Compound	Space group	System	Method	Result
InSe	-	sheet	GGA-PBEsol	mean distance to the nearest neighbour 2.643 Å; height between the outermost atoms 5.870 Å; lattice constant a 3.976 Å; lattice constant b 24.05 Å; mean distance from In to its 4 nearest neighbours 2.674 Å
MgO	Fm-3m	(001) surface, 10.4 Å film	LDA	mean distance to the nearest neighbour 2.075 Å; distance between the film's outermost nuclei 8.373 Å; shortest distance between two atoms 2.067 Å
TiTaO4(100)	I-4m2	5.9 Å film	GGA-PBE	mean distance to the nearest neighbour 1.918 Å; distance between the film's outermost nuclei 5.023 Å; shortest distance between two atoms 1.817 Å
B19 WIr(100)	-	11.1 Å film	r²SCAN	mean distance to the nearest neighbour 2.667 Å; distance between the film's outermost nuclei 8.848 Å; shortest distance between two atoms 2.641 Å
ordered GaSe0.5S0.5	P3m1	2D sheet, 3 layers	PBE+D3(BJ)	mean distance to the nearest neighbour 2.409 Å; height between the outermost atoms 20.33 Å; mean spacing of the layers 7.807 Å
WMo2S3Se3	Cm	2D sheet, 1 layer	r²SCAN+D3(BJ)	mean distance to the nearest neighbour 2.439 Å; height between the outermost atoms 3.402 Å; lattice constant a 3.240 Å; lattice constant b 16.80 Å
Pb3S2Se	Imm2	(100) surface, 8.6 Å film	GGA-PBE	mean distance to the nearest neighbour 2.816 Å; distance between the film's outermost nuclei 6.905 Å; shortest distance between two atoms 2.779 Å
MgAu2TiGe2(11-20)	R3m	4.3 Å film	GGA-PBEsol	mean distance to the nearest neighbour 2.517 Å; distance between the film's outermost nuclei 3.106 Å; shortest distance between two atoms 2.454 Å